Computed values

Q: What does PET-OMAD-S (machine-learned potential) give for K<sub>2</sub>Cd<sub>2</sub>PSb (P3m1, no. 156)?
A: The cell volume per atom is 33.9 Å³ per atom.

Q: What does r2SCAN give for RuOs (P-6m2, no. 187) (1 + 1 superlattice)?
A: The cell volume per atom is 13.8 Å³ per atom.

Q: What does MACE-MPA-0 (machine-learned potential) give for TiPtSi (F-43m, no. 216)?
A: The cell volume per atom is 17.1 Å³ per atom.

Task: estimate the MEAM (force field) result for NiFe<sub>2</sub>Co (P-6m2, no. 187).
Answer: cell volume per atom 11.4 Å³ per atom